Calculated properties

CaAuAgIn (space group F-43m), (110) surface, 4.9 Å film; DFT (r2SCAN); work function: 3.09 eV
Co5PdNi6 (space group Cmmm), neutral Co vacancy (site 1 of 3), 36-atom cell; hybrid DFT (HSE06); density of states within about 0.4 eV of the Fermi level: 0.292 states/eV per atom; spin polarisation near the Fermi level: -31.81 %; net spin moment of the cell: 43.36 μB; largest spin moment on one atom: 2.290 μB
Al9MoNbTa (space group Cm, no. 8), neutral Al vacancy (next to 8 Al, 1 Mo and 3 Nb), supercell of 36 atoms; DFT (r2SCAN); density of states within about 0.4 eV of the Fermi level: 0.215 states/eV per atom; net spin moment of the cell: 0.000 μB; largest spin moment on one atom: 0.000 μB
AuCoRh2La6 (space group R3, no. 146); DFT (r2SCAN); density of states within about 0.4 eV of the Fermi level: 0.813 states/eV per atom
NbYN2 (space group Pnma, no. 62), (100) surface plane, thickness t = 11.2 Å; DFT (PBEsol); work function: 3.85 eV
Cu4Ni (space group I4/m, no. 87), (110) surface plane, thickness t = 7.9 Å; r²SCAN+rVV10; density of states within about 0.2 eV of the Fermi level: 0.470 states/eV per atom
NiNaO6I (space group P312, no. 149), (11-20) surface plane, thickness t = 9.9 Å; hybrid DFT (HSE06); largest spin moment on one atom: 0.834 μB
Ir6Zr2HfSc3 (space group Cmmm, no. 65); hybrid DFT (HSE06); energy of formation: -1.10 eV per atom
PtSeTe (space group P2_1/m, no. 11), (001) surface plane, thickness t = 13.6 Å; DFT (LDA) (remark: doubtful); density of states within about 0.2 eV of the Fermi level: 0.367 states/eV per atom
GaCuZr (space group P-6m2, no. 187), (11-20) surface plane, thickness t = 6.2 Å; r²SCAN+D3(BJ)-ATM (remark: doubtful: it includes the strain energy of another functional's geometry); surface energy: 2.17 J/m²
CeSrI4 (space group C2/c, no. 15); DFT (r2SCAN); density of states within about 0.4 eV of the Fermi level: 0.428 states/eV per atom; spin polarisation near the Fermi level: 75.33 %; largest spin moment on one atom: 1.592 μB
Mg2Sc6O (space group Fm-3m); r²SCAN-L; density of states within about 0.4 eV of the Fermi level: 1.079 states/eV per atom